Computed values

[r2SCAN+rVV10] monoclinic O8 Pb3 Ti1 in P2/c, #13: volume per atom = 13 Å^3/atom
[DFT-r2SCAN] trigonal ordered AgIn₀.₅Al₀.₅O₂ in P-3m1, #164: calculated density = 6.82 g cm⁻³, decomposition energy ΔEd (compound minus competing phases) = 96 meV/atom, cohesive energy of the solid = 4.50 eV atom⁻¹